Computed values

When Hf5Ge3B (P63/mcm) is calculated with r2SCAN, the resistivity times mean free path along worst axis is 29.9 ×10⁻¹⁶ Ω m².
We ran r2SCAN on Nb5B2P (I4/mcm, #140) and found that its resistivity times mean free path along worst axis is 26.1 ×10⁻¹⁶ Ω m².
When Ta2Nb10RuAu3 (Pmmm) is calculated with r2SCAN, the resistivity times mean free path along worst axis is 18.5 ×10⁻¹⁶ Ω m².
We ran r2SCAN on LaIr2B2C (I4/mmm) and found that its resistivity times mean free path along worst axis is 17.9 ×10⁻¹⁶ Ω m².